At the MACE-MPA-0 (machine-learned potential) level, ThCr₂Ge₂ [I4/mmm] shows a volume of 18.3 Å³/atom.
At the MACE-MPA-0 (machine-learned potential) level, Fe₇Ga₃ [C2/m] shows a volume of 12.4 Å³/atom.
At the TM level, La3PtPd8 [R-3m] shows a formation energy of -0.71 eV/atom.
At the rMS-RPBEl level, Ru₂VO₆ [P-42₁m] (remark: doubtful: it includes the strain energy of another functional's geometry) shows an energy relative to the P42/mnm order of -26.09 meV/atom.
At the HISS level, COSe [R3m] (at 2 GPa) shows a calculated smallest direct gap of 5.476 eV and a hole mass (harmonic mean over directions) of 1.685 m_e.
At the DFT-HSE06 level, SrCa2MoN4 [Pmn21] (at 8 GPa) shows a calculated smallest direct gap of 3.828 eV.
According to vdW-DF-cx, La₂PdAs₂ [P6₃/mmc] (at 1.5 GPa) has a density of states within about 0.2 eV of the Fermi level of 0.213 states/eV per atom.
According to revTPSS, TiCu₂Al [P6₃/mmc] (+0.75% biaxial strain in the (0001) plane) has a density of states within about 0.2 eV of the Fermi level of 0.423 states/eV per atom.
According to DFT-PBEsol, Ba₂CdWO₆ [Fm-3m] (on the lattice of Ba2ZnWO6) has a bulk modulus of 206 GPa.
At the r2SCAN-L level, Sr₂FePbO₆ [I4/m] (remark: not the ground state) shows a net magnetic moment of 0.33 μB/atom.
According to DFT-r2SCAN, SrO2 [I4/mmm] (at 6 GPa) has a mean electron effective mass of 0.58 m_e.
At the r2SCAN+D3(BJ) level, C₄H₄I₂HgN₂ [C2/c] shows a shear modulus (Hill average) of 4.23 GPa, a Young's modulus (Hill average) of 11.00 GPa, a Poisson's ratio (Hill average) of 0.301, a longitudinal speed of sound in a polycrystal of 1.912 km/s and a transverse speed of sound in a polycrystal of 1.019 km/s.
According to MACE-MPA-0 (machine-learned potential), HfRuRhIn [P4/nmm] has a volume of 16.9 Å³/atom.
At the DFT-r2SCAN level, Lu₂Al₃P₃S₃ [Pmm2] shows a density of 3.762 g/cm³, a mean distance to the nearest neighbour of 2.366 Å, a lattice constant a of 3.991 Å, a lattice constant b of 12.50 Å, a lattice constant c of 5.485 Å and a mean distance from the Lu site to its 4 nearest neighbours of 2.569 Å.
According to SCAN, Ba₂Ga₂O₅ [Imma] (remark: doubtful: it includes the strain energy of another functional's geometry) has a formation energy of -2.51 eV/atom.
According to rSCAN, In₂B₂NAs₃ [Amm2] (remark: doubtful: it includes the strain energy of another functional's geometry) has a formation energy of 0.18 eV/atom.